Computed values

Calculations on cyclo[CCCHCHCH]* → CCHCHCHC* on Si-terminated Mo3Si(110) with RPBE//rev-vdW-DF2 yield an activation barrier from the adsorbed reactant of 1.11 eV.